| crystal | space group | system | method | remark | result |
|---|---|---|---|---|---|
| Cu | No. 225 | self-supporting film (orientation (111), thickness 3.1 nm), 15 ML, T = 300 K, I ∥ [10-1] | RPBE on rescaled r2SCAN geometries | not checked against measurements | ballistic conductance per unit width 45.5 G₀/nm; conductance per unit cross-section in the ballistic limit 1.11 ×10¹⁵ S/m²; ratio of ballistic conductance per cross-sectional area to that of the bulk 0.991; relative conductivity σ/σ_bulk (constant-τ approximation, same τ for both) 0.938 |
| gaseous Mo(cyclo[C(CH2CH2)CHCHCHCHCH])(PhEt) | - | PhEt: ethylbenzene | ωB97M-V//ωB97X-D3(BJ) | - | lowest-energy spin multiplicity 2 |
| clean Mo(110) | - | reaction GaCl3 → GaCl2* + Cl* at a full inhibitor layer of aniline (bound by aniline → C6H6N* + ½ H2; 2.6 per nm²), 10 Pa gas pressure, 1.54 nm² cell | transition-state theory on optB88-vdW//r2SCAN+rVV10 | not checked against measurements; from a constrained structure, not a true saddle; the inhibitors move aside, over an unknown barrier; the product can fall back, so it assumes a further step that takes 1 s; with estimated vibrations | log10 of the site-normalised net rate (s⁻¹) at 150 °C, parallel reactions not considered -2.5; log10 of the site-normalised net rate (s⁻¹) at 250 °C, parallel reactions not considered -2.2; log10 of the site-normalised net rate (s⁻¹) at 350 °C, parallel reactions not considered -3.7 |
| wurtzite AlN | P63mc | O on N's site next to interstitial H, charge 0, Cs symmetry, local vibrational mode: the 3rd highest of 3 | PBEsol at r2SCAN's lattice | - | harmonic vibrational wavenumber 1243 1/cm |